Simulation summary

Calculations on a Ga atom (with a share of the trapped electrons; neighbours O at 1.87, 1.88 and 1.91 Å; nearest metal Ga at 2.43 Å; 2.99 Å from the defect) at interstitial H (charge -1; as a hydroxyl; nearest metals Ga at 2.4 Å, Ga at 2.5 Å, Ga at 2.8 Å, Ga at 3.0 Å and Ga at 3.2 Å) in amorphous gallium zinc oxide with an atomic Ga:Zn ratio of 5:1 with r²SCAN (remark: not checked against measurements; a learned potential made the glass; metals trap two of the electrons; includes a lasting rearrangement of the glass; without the cell's charged background, about 0.2 eV higher per unit of positive charge; with the core hole its sign may differ) yield an initial-state Ga 1s core-level binding energy shift relative to the Ga average in the defect-free film of -0.72 eV and a Ga 1s binding energy shift in the initial-state approximation, relative to the same atom without the defect of -0.13 eV.
Calculations on a Ga atom (bonded to 4 O; to 5 O without the defect; 3.62 Å from the defect) at interstitial H (charge -1; as H on metal; nearest metals Ga at 1.6 Å, Ga at 1.8 Å, Ga at 3.3 Å, Ga at 3.3 Å and Ga at 3.4 Å) in am-Ga2O3 with r²SCAN (remark: not checked against measurements; a learned potential made the glass; usually not the lowest form at this charge; without the cell's charged background, about 0.2 eV higher per unit of positive charge; with the core hole its sign may differ) yield an initial-state Ga 1s core-level binding energy shift relative to the Ga average in the defect-free film of -0.36 eV and a Ga 1s binding energy shift in the initial-state approximation, relative to the same atom without the defect of 0.00 eV.